DFT results

crystal  system  method  remark  result
Bi_2 adsorbed on the (2×2) O(hcp)/Ru(0001) surface at 0.25 ML O coverage  not reacted with the substrate  RPBE  the same calculation in r2SCAN+rVV10 missed its lab check  energy of the heaped or upright form less the flat-lying form 2.50 eV
(100) face of MgO with no preadsorbed species  etch step SF4(g) → F (on 1 Mg) + SF3 (on 2 Mg and 1 O) (SF4 breaking its S-F bond), in-plane cell area of 1.41 nm²  rev-vdW-DF2//r2SCAN+rVV10  not checked against measurements  reaction energy (from the separated reactants to the product) -0.73 eV